First-principles data

Compound	Case	Method	Remark	Isotropic 1H hyperfine splitting constant of the atom bearing the most spin density, in the 0 charge state [MHz]
interstitial H near the interface of SiO2 on the polar faces of 4H-SiC (model 3)	5.0 Å into the 4H-SiC from interface 1, the Si face, (0001), of 4H-SiC against SiO2, bonded to 1 C + 1 Si at charge +1, bonded to 4 Si at charge -1	DFT-HSE06	one site in one model; this method missed its lab check	1070.3